DFT (r2SCAN) run on La3WSi6O18 [P3] finished: mass per unit volume = 4.54 g cm⁻³, energy relative to the most stable decomposition products = 137 meV atom⁻¹, E_coh = 6.60 eV/atom
DFT (r2SCAN) run on Zr3NbC4 [R-3m], (01-18) surface (remark: on (01−18), with the saddle 0.40 eV below the gas) finished: energy barrier for dissociating gaseous H2O on the surface (r²SCAN) = 0.00 eV
DFT (r2SCAN) run on GdMg2Au [Cmcm] finished: maximum local moment m_max = 7.24 μ_B, magnetisation μ0M = 0.00 T, magnitude of the spin polarization at the Fermi level = 0.00 %, energetic preference for ferromagnetism over the lowest-lying alternative ordering = -7 meV per magnetic atom
r2SCAN+rVV10 run on In4Sn3O12 [P-1] finished: mass per unit volume = 7.29 g cm⁻³, energy relative to the most stable decomposition products = 33 meV atom⁻¹, E_coh = 4.80 eV/atom; vs lab value: In4Sn3O12 (rhombohedral, fluorite-related, R-3): density = 7.3 g/cm³ (theoretical (X-ray) density)
hybrid DFT (HSE06) run on tetragonal double perovskite Sr2CdWO6 [I4/m] finished: net spin moment = 0.00 μB per atom
r2SCAN+U run on Li2Ni4Si4O13(001) surface [P-1] finished: VBM depth below vacuum = 5.99 eV
DFT (r2SCAN) run on Sc2V3O8 [C2/m], (31-1) surface finished: specific surface energy = 1.19 J/m²
TASK run on barium calcium tungstate (Ba2CaWO6) [Fm-3m] finished: calculated Eg,dir^TASK − Eg,fund^TASK = 0.04 eV